DFT results

DFT-HSE06 run on Au2PdSn (R3m), in the Au2CuSn lattice finished: calculated bandgap = 0.00 eV
DFT-PBEsol run on AlPS4 (I-4), biaxial ε∥ = +1%, (001) plane (remark: without LO-TO splitting) finished: maximum zone-center phonon frequency (no LO-TO splitting) = 543 1/cm
vdW-DF3-opt1 run on K2InH5 (P4/mmm) finished: lowest optical phonon frequency at Γ (imaginary shown as negative) = 69.33 1/cm
BLYP run on Cs2SrF4 (I4/mmm) finished: mean atomic volume = 25.9 Å3/atom
DFT-PBEsol run on NaAlTe2 (I4/mcm) finished: frequency of the highest optical mode at Γ in the computed cell = 334.8 1/cm
Stillinger-Weber (force field) run on CdZn4SeTe4 (R3m), biaxial ε∥ = +2.4%, (10-10) plane finished: lowest optical phonon frequency at Γ (imaginary shown as negative) = 35.19 1/cm
DFT-PBEsol run on Sc3ZnIn3Si2 (P-62m) (remark: without LO-TO splitting) finished: maximum zone-center phonon frequency (no LO-TO splitting) = 291 1/cm
DFT-PBEsol run on SrMgCu2Si2 (P-3m1) finished: second-order elastic constant C33 = 109.9 GPa, second-order elastic constant C44 = 42.79 GPa, Voigt-Reuss-Hill Poisson ratio ν_VRH = 0.225, polycrystalline longitudinal sound velocity = 5.654 km s⁻¹, vt (polycrystal) = 3.370 km s⁻¹, Debye temperature from elastic wave velocities = 425.1 K
DFT-HSE06 run on ordered In0.4Al0.6P (I-4m2) finished: calculated direct gap Eg,dir = 2.370 eV
DFT-r2SCAN run on Ti2SnO6 (P-31m) finished: mean atomic volume = 10.8 Å3/atom
SCAN run on ordered Mg0.25Zn0.75S (P-43m), -4.5% biaxial strain parallel to (001), zero out-of-plane strain finished: strain energy Es = 50.51 meV/atom, direction-averaged in-plane stress σip (positive for tension) = -9.374 GPa
r2SCAN+D3(BJ) run on KNa2SbO4 (I-42m), in the RbNa2SbO4 lattice finished: static k value = 7.2
DFT-PBEsol run on NiSi (Fm-3m) finished: E_f = -0.03 eV atom⁻¹; vs measured: NiSi (Pnma): formation enthalpy = -89.6 kJ/mol (298 K)
DFT-r2SCAN run on CdHgSeTe (I212121) finished: lowest optical phonon frequency at Γ (imaginary shown as negative) = 17.70 1/cm
DFT (LDA) run on N2O (Pnma) finished: mean atomic volume = 12.9 Å3/atom
DFT-r2SCAN run on ZrAg3 (P6_3/mmc) finished: E_f = 0.05 eV atom⁻¹